Computed values

Formula  Symmetry  Case  Theory  Remark  Result
amorphous Al2O3 surface bearing 7.2 OH groups per nm²  -  reaction OH* + CF3C2H4SH → C3H4F3S* + H2O, 1.11 nm² supercell  optB88-vdW//r2SCAN+rVV10  r2SCAN+rVV10 missed its lab check on barriers; a lower path may exist; one patch of a glass that a learned potential made; the slab has a lower form  activation barrier (from the adsorbed state) 0.94 eV; transition-state energy (relative to the separated reactants) -0.12 eV
m-hafnia  -  C_i center, charge +1, spin 1/2, about C1 symmetry, nucleus: Hf with 7 O at 2.07 to 2.22 Å and 1 C at 2.39 Å, 2.39 Å from the atom with the most spin  HSE06  -  net spin on the atom (in its Voronoi cell) 0.076 electrons; net p spin on the atom (in its PAW sphere) 0.001 electrons; net d spin on the atom (in its PAW sphere) 0.067 electrons
hexagonal lanthana  P-3m1  (F_O + Al_La) complex, global-minimum configuration found for each charge state  DD-r2SCAN  not checked against measurements  relaxation volume (charge +1, Fermi level at the valence band top) -3.8 Å³; relaxation volume (charge +1, Fermi level at the conduction band bottom) -3.3 Å³; slope of the formation energy with tensile biaxial strain in the (001) plane (charge +1, Fermi level at the valence band top) 234 meV/%; slope of the formation energy with tensile strain under uniaxial stress along [100] (charge +1, Fermi level at the valence band top, minimum over orientations) 13 meV/%; slope of the formation energy with tensile strain under uniaxial stress along [100] (charge +1, Fermi level at the valence band top, maximum over orientations) 61 meV/%
adsorbed atomic I on Al-terminated Al3Ta(110)  -  -  detailed balance with unit sticking on optB88-vdW//rev-vdW-DF2  the same calculation in rev-vdW-DF2 missed its lab check on binding energies  log10 of the desorption rate constant in s⁻¹ (200 °C) -16.7; log10 of the desorption rate constant in s⁻¹ (300 °C) -11.4; log10 of the desorption rate constant in s⁻¹ (400 °C) -7.7